With DFT-PBEsol, we obtain for ordered Mg$_{1.5}$Cd$_{0.5}$NI (Cmm2) (+1.6% uniaxial deformation along [010]) a strain-induced change in total energy of 1.771 meV atom⁻¹ and a uniaxial stress (tension positive) of 1.620 GPa.

With DFT-PBE, we obtain for VW (Cmmm) (under biaxial strain of -2% in the (001) plane) (remark: doubtful: it includes the strain energy of another functional's geometry) a strain-induced change in total energy of 26.97 meV atom⁻¹.

With PET-OMAD-S (machine-learned potential), we obtain for an atomically thin sheet of ordered Sn$_{0.5}$Ge$_{0.5}$Bi$_{2}$Te$_{4}$ (ε$_{yy}$ = +2%, other strain components zero, y in-plane and ⊥ shortest lattice vector) a strain-induced change in total energy of 1.555 meV atom⁻¹ and a uniaxial membrane stress (negative in compression) of 1.054 N/m.

With PET-OMat-S (machine-learned potential), we obtain for alpha-vanadium(V) oxide (+1% (100) biaxial strain, out-of-plane dimension fixed) (remark: doubtful: it relaxed to a cell whose proportions differ from the given one's by over 8%) a strain-induced change in total energy of 0.919 meV atom⁻¹ and a mean in-plane stress σ$_{∥}$ (positive = tensile) of 1.024 GPa.

With PET-OMat-S (machine-learned potential), we obtain for L10 VIr (under biaxial strain of +0.75% in the (001) plane) a strain-induced change in total energy of 1.765 meV atom⁻¹ and a mean in-plane stress σ$_{∥}$ (positive = tensile) of 2.749 GPa.

Calculations on GeSi5N8 (Pm) (-0.5% biaxial strain in the (010) plane) with PET-OMat-S (machine-learned potential) yield a strain-induced change in total energy of 0.822 meV atom⁻¹ and a mean in-plane stress σ$_{∥}$ (positive = tensile) of -2.468 GPa.

With GFN1-xTB (tight binding), we obtain for W2Mo2Se7Te (P3m1) (-4.5% biaxial strain in the (0001) plane, other dimensions held) a strain-induced change in total energy of 48.29 meV atom⁻¹ and a mean in-plane stress σ$_{∥}$ (positive = tensile) of -10.05 GPa.

Calculations on antiperovskite Sr$_{3}$SnO (under uniaxial strain of -3% in the [110] direction, other dimensions fixed) with PBE+D3(BJ) yield a strain-induced change in total energy of 8.098 meV atom⁻¹ and a uniaxial stress (tension positive) of -3.340 GPa.

With DFT-PBE, we obtain for cesium hexachlorotitanate (Cs$_{2}$TiCl$_{6}$) (Fm$\bar{3}$m) (applied [110]–[001] shear of +1.5%) a strain-induced change in total energy of 0.115 meV atom⁻¹ and a shear stress component of 0.077 GPa.

With DFT-PBE, we obtain for Zr$_{3}$S$_{4}$ (Cmmm) (under biaxial strain of +1.5% in the (100) plane) (remark: doubtful) a strain-induced change in total energy of 4.012 meV atom⁻¹.

Calculations on C14 Laves phase NbFe$_{2}$ (P6$_{3}$/mmc) (under biaxial strain of -1% in the (0001) plane) with PET-OMat-S (machine-learned potential) yield a strain-induced change in total energy of 1.818 meV atom⁻¹ and a mean in-plane stress σ$_{∥}$ (positive = tensile) of -2.268 GPa.

With CHGNet 0.3.0 (machine-learned potential), we obtain for ScPb$_{2}$TaO$_{6}$ (Pmm2) (under biaxial strain of -2% in the (001) plane) a strain-induced change in total energy of 8.233 meV atom⁻¹ and a mean in-plane stress σ$_{∥}$ (positive = tensile) of -4.658 GPa.